Formula  Space group  Functional  Vzz(Cs) [×10²¹ V/m²]  Cs quadrupolar asymmetry parameter ηQ  Magnitude of the Cs quadrupole coupling constant [MHz]  Highest-frequency Cs NQR line [MHz]  Vzz(F) [×10²¹ V/m²]  F quadrupolar asymmetry parameter ηQ
Cs₂PdBr₃F  Amm2  r2SCAN+rVV10  6.00  0.44  0.498  0.105  13.0  0.16